Computed values

LiSc2NbO6 (R3, No. 146), Ti-on-Nb substitution, site fraction 1/4 by BEEF-vdW (remark: doubtful: differences from other cells or methods may come from unequal k-meshes, smearings or other settings) -> largest atomic spin magnetic moment 0.229 μ_B
Al3N2As (P63mc, No. 186), neutral H interstitial defect, 48-atom supercell, referenced to the pure elements by rev-vdW-DF2 (remark: doubtful: it includes the strain energy of another functional's geometry) -> defect formation energy 0.47 eV
VRu2Zn (Fm-3m), neutral Zn-on-V antisite, 32-atom cell by N12 -> density of states N(E) averaged over approximately EF ± 0.4 eV 0.864 states/eV per atom
La4Ag3Sn (I4/mmm, No. 139), In-on-Sn substitution, site fraction 1/4 by r2SCAN+SOC -> density of states N(E) averaged over approximately EF ± 0.4 eV 0.978 states/eV per atom
Ta4OsRu3 (C2) by r²SCAN -> Ru–neighbour distance averaged over the 14 closest atoms 2.935 Å, Os–neighbour distance averaged over the 14 closest atoms 2.937 Å
ordered Hf0.6Ti0.4SSe (Cm, No. 8), freestanding sheet, 1-layer by r²SCAN -> electron affinity 5.49 eV
ZnGeO3 (Ibam) by PBEsol0 -> calculated VBM–CBM gap 4.96 eV
(110)-oriented Ti2VSn surface (P4/mmm, No. 123), 4.7 Å thin film by HSE -> calculated VBM–CBM gap 0.00 eV
ZrTaSeTe3 (P3m1, No. 156) by r2SCAN+rVV10 -> density of states N(E) averaged over approximately EF ± 0.4 eV 0.407 states/eV per atom
Sc3Ir2Sn (P4/mmm, No. 123), neutral Ir vacancy, 24-atom simulation cell by GGA-PBEsol -> density of states N(E) averaged over approximately EF ± 0.4 eV 0.587 states/eV per atom
(10-10)-oriented Zr2VFe3 surface (P63/mmc, No. 194), 13.0 Å thin film by r²SCAN (remark: doubtful) -> net spin moment 0.68 μ_B/atom
Ta3W12Mo (C2/m, No. 12) by r²SCAN -> a 7.806 Å, cell parameter along the b axis 4.508 Å, cell length c 14.95 Å
(11-20)-oriented CsO3Br surface (R3m, No. 160), 16.1 Å thin film by HISS+SOC (remark: doubtful: it includes the strain energy of another functional's geometry) -> specific surface energy 0.15 J m⁻²
MgCd2Hg2Te5 (Imm2), (100) surface, 9.2 Å film by vdW-DF-C09 -> valence band maximum below the vacuum level 5.30 eV
MnCoFe6Ni16 (Cmmm, No. 65) by PET-OMat-S (machine-learned potential) -> Hill-averaged shear modulus GH 88.64 GPa, isotropic Young's modulus in the Voigt–Reuss–Hill (VRH) scheme 226.9 GPa, maximum zone-centre vibrational frequency of the computational cell 313.2 cm-1, excess enthalpy over a mechanical mixture of Fmmm MnFe3Ni8 and Fmmm CoFe3Ni8 -0.017 meV atom⁻¹, Hill-averaged Poisson ratio 0.280, aggregate compressional wave velocity VP 5.789 km/s
(100)-oriented Fe5Pt5Pd2 surface (C2/m, No. 12), 18.1 Å thin film by GGA-PBEsol -> net spin moment 1.43 μ_B/atom
ZrU3S4Se4 (Pm, No. 6) by GGA-PBEsol -> net spin moment 0.49 μ_B/atom
SrZn3 (Pmmn, No. 59) by GGA-PBEsol -> density of states N(E) averaged over approximately EF ± 0.4 eV 0.496 states/eV per atom
RuZnSn4 (I4/mcm, No. 140) by vdW-DF3-opt2 (remark: doubtful) -> density of states N(E) averaged over approximately EF ± 0.4 eV 0.322 states/eV per atom
SiSbSe3 (R-3, No. 148), freestanding sheet, layer count 2 by r2SCAN+D3(BJ)-ATM+SOC -> cleavage energy Ecl 0.24 J m⁻²
CrFe2Rh3 (Cmmm), (010) surface, 5.6 Å film by r²SCAN -> net spin moment 1.85 μ_B/atom
RbLiCrO4 (P63, No. 173), Pt-on-Li substitution, site fraction 1/6 by vdW-DF2 -> calculated electronic gap between occupied and empty levels 0.559 eV
Co3Si (Fm-3m, No. 225), Ge-on-Si substitution, site fraction 1/8 by SevenNet-l3i5 (machine-learned potential) -> energy of substitution 0.69 eV
(100)-oriented Rb2MgCl2Br2 surface (I4/mmm, No. 139), 7.5 Å thin film by HSE -> electron affinity 1.70 eV